Computed values

Within SevenNet-l3i5 (machine-learned potential), CsRh2As2 [I4/mmm] is found to have a mean atomic volume of 24.9 Å^3/atom. Within DFT (PBEsol), Mg2NiS2O2 [Cmmm] is found to have a mean atomic volume of 12.8 Å^3/atom. Within r2SCAN meta-GGA, CsNiC2N2Br [I4/mmm] is found to have a mean atomic volume of 20.9 Å^3/atom. Within SevenNet-0 (machine-learned potential), MnFe3Co2Ni4 [Pmm2] is found to have a mean atomic volume of 10.9 Å^3/atom.